DFT results

r2SCAN meta-GGA gives tetragonal CuIn2O4 [P4/ncc] (remark: not the ground state; without LO-TO splitting) a top zone-centre optical mode of 603 cm^-1.